a-InGaZnO₄ (cooling rate 3 K/ps), Zn atom (bonded to 5 O; to 4 O without the defect; 3.77 Å from the defect) at an O vacancy (charge 0; the missing O was bonded to 2 Ga and 1 Zn; nearest metals Zn at 1.4 Å, Ga at 1.6 Å, Ga at 2.6 Å, Ga at 3.2 Å and Zn at 3.5 Å) | HSE06 on r²SCAN geometries (remark: such values missed their lab check; a learned potential made the glass) | ⁶⁷Zn NQCC (C_Q): -24.1 MHz